compound; symmetry; case; functional; result; experiment
rock-salt RbCl; Fm-3m; -1.5% biaxial strain in the (001) plane; GGA-PBEsol; "softest optical mode frequency at q = 0 (negative if unstable) 107.7 cm^-1; ε∞ (isotropic average) 2.424"; unstrained RbCl (Fm-3m): electronic permittivity = 2.19
ordered Hf0.8Ti0.2C; Immm; -; MACE-MPA-0 (machine-learned potential); softest optical mode frequency at q = 0 (negative if unstable) 120.0 cm^-1; -
Al1 Ga1 In2 O6; Cm; -; MACE-MPA-0 (machine-learned potential); softest optical mode frequency at q = 0 (negative if unstable) 75.29 cm^-1; -
N3 P1 Sn1; Amm2; -; PBE+D3(BJ); "softest optical mode frequency at q = 0 (negative if unstable) -82.94 cm^-1; ε∞ (isotropic average) 4.981; static refractive index n(0) averaged over directions 2.232"; -
zinc-blende Si0.5Ge0.5; F-43m; -0.75% biaxial strain in the (001) plane; GGA-PBEsol; softest optical mode frequency at q = 0 (negative if unstable) 409.5 cm^-1; -
cubic BaZrO3; -; at 5 GPa; GGA-PBEsol; softest optical mode frequency at q = 0 (negative if unstable) 112.2 cm^-1; -
NaCl-type ScS; -; +4.5% biaxial strain in the (111) plane, other dimensions held; PET-OMat-S (machine-learned potential); softest optical mode frequency at q = 0 (negative if unstable) 250.6 cm^-1; -
Al2 Ir1; P4/mmm; +1.5% uniaxial strain along [110]; RPBE; softest optical mode frequency at q = 0 (negative if unstable) 178.6 cm^-1; -
Heusler MnCo2Si; Fm-3m; -; GGA-PBEsol; softest optical mode frequency at q = 0 (negative if unstable) 264.6 cm^-1; -
tetragonal ZrO2; -; at 2.5 GPa; PET-OMat-S+D3(BJ) (machine-learned potential); softest optical mode frequency at q = 0 (negative if unstable) 123.8 cm^-1; -
Ag1 Cu2 In1; F-43m; -; GGA-PBEsol; softest optical mode frequency at q = 0 (negative if unstable) 114.5 cm^-1; -
K2 Nb1 O6 V1; P4/mmm; -; PET-OMat-S (machine-learned potential); softest optical mode frequency at q = 0 (negative if unstable) -494.6 cm^-1; -